Simulation summary

LAK ΔSCF on r²SCAN geometries predicts that an In atom (neighbours O at 1.98, 2.06, 2.10 and 2.12 Å; nearest metal Ga at 2.95 Å; 2.35 Å from the defect) at an O vacancy (charge +2; the missing O was bonded to 1 In, 1 Ga and 1 Zn; nearest metals Zn at 2.0 Å, In at 2.3 Å, Ga at 2.5 Å, Zn at 3.1 Å and In at 3.3 Å) in InGaZnO4 quenched into the amorphous state at 270 K ps⁻¹ (remark: not checked against measurements; a learned potential made the glass; without the cell's charged background, about 0.2 eV higher per unit of positive charge) has an In 3d core-level binding energy shift relative to the In average in the defect-free film of 0.67 eV.